First-principles data

r2SCAN+rVV10 predicts that the reaction O-H* + AlMe2Cl → O-AlMeCl* + CH4 (first ligand exchange) on a-HfO2 at a surface coverage of 6.7 OH/nm² (cell area 1.19 nm²) (remark: one patch of a glass that a learned potential made; other bonds change too) has a calculated thin-slab band gap including surface states at the transition state of 4.29 eV and a calculated final-state band gap Eg of the thin slab (with surface states, without any gas-phase product) of 4.25 eV. DFT (PBEsol) gives manganese substituted for silicon at the Σ11 (113)[1-10] symmetrical tilt grain boundary in fluorite-structured NiSi2 (solute coverage of one atom per 0.72 nm²) (remark: not checked against measurements; the cut leaves faces that lie above the crystal's plain ones) a ΔW_sep per solute atom (Rice-Wang), solute at the most stable site of either fracture surface, negative for embrittlement of 0.91 eV. HSE06 hybrid DFT gives a defect pair of an oxygen vacancy and a nitrogen dopant on an oxygen site (VO–NO) in MgO (space group Fm-3m) (charge 0, spin 1/2, about C2v symmetry, nucleus: N with 6 Mg at 2.04 to 2.09 Å, part of the defect, 4.74 Å from the atom with the most spin) a ¹⁴N isotropic hyperfine coupling constant of 8.09 MHz, a ¹⁴N dipolar HFCC A_dip (A∥ = A_iso + 2A_dip) of 2.77 MHz, a quadrupolar coupling constant CQ for nitrogen-14 of 0.85 MHz, a nuclear quadrupole coupling asymmetry η of 0.23, a spin-up minus spin-down electron count in the atom's Voronoi cell of 0.053 electrons and a spin-up minus spin-down s occupation in the atom's PAW sphere of 0.003 electrons. r2SCAN meta-GGA gives gold on the titanium sublattice at the γus configuration for (10-10) slip by 1/3[-12-10] in Ti (space group P63/mmc) (remark: not checked against measurements; this method probably overstates the magnetism) a segregation energy at the site closest to the fault plane (negative = bound) of -0.110 eV and a ΔE_seg (most favorable site near the fault, negative = segregation favored) of -0.323 eV. r2SCAN on rescaled PBEsol geometries predicts that an isolated [110] wire in vacuum, 1.27 nm in diameter, of Co (space group Fm-3m) (periodic cell of 30 atoms, current parallel to the wire, at 300 K) (remark: not checked against measurements) has a ballistic Landauer conductance of 20.3 G₀, a ballistic conductance normalised to cross-sectional area of 1.20 ×10¹⁵ S/m², a ballistic conductance per unit area normalised by its bulk value of 0.927, a conductivity relative to bulk at the same constant relaxation time of 0.869 and a G↑/(G↑ + G↓) in the ballistic limit (↑ = majority spin) of 51 %. r2SCAN+rVV10 gives the band of the symmetric W-F stretch of F bonded to Mo and W (one mode per cell) at the reacting site before the step WF4* → WF3* + F* (earlier: WF6 dissociates at its bond to F, then the fragment gives F to the face) on Mo(110) with no preadsorbed species (1.1 nm² surface cell) (remark: not checked against measurements) an IIR per cell (E ⊥ surface) of 11 km/mol. r2SCAN meta-GGA gives fluorite PtAl2(110) with a flat, clean surface (cell cross-section parallel to the surface: 148 Å²) a Δd12/d12 of -4.6 %. r2SCAN on HSE06 geometries predicts that B on Si's site next to interstitial K in alpha-quartz SiO2 (space group P3221) (charge +1, spin 1/2, about C1 symmetry, nucleus: Si with 4 O at 1.59 to 1.65 Å, 1.65 Å from the atom with the most spin) has a spin-up minus spin-down electron count in the atom's Voronoi cell of -0.010 electrons.